Compound & System & Method & Remark & Core-level C 1s binding energy (from the Fermi level, calibrated to one measured line) [eV] \\
\hline
bare (111)-oriented copper surface & C atom (bonded to 3 H and C) of intact adsorbed BuSH, adsorption density 1.14 nm⁻² & RPBE ΔSCF on r²SCAN+rVV10 geometries & its lab check passed, but had no case like this; the hole is probably overscreened in this small cell & 284.87 \\